Computed values

r2SCAN+rVV10 run on clean W(110), inhibitor layer of tris(dimethylamino)(methyl)silane (bound by SiMe(NMe2)3 → SiC5H15N2* + C2H6N*), lateral cell area 1.48 nm², 0.7 molecules per square nanometre finished: average Si-W bond length to the surface = 2.52 Å, average N-W bond length to the surface = 2.30 Å, mean Bader charge of the largest adsorbed fragment of a molecule = -0.35 e, change in the cell's dipole moment from the uninhibited surface (positive if its positive end points outward) = 1.21 e Å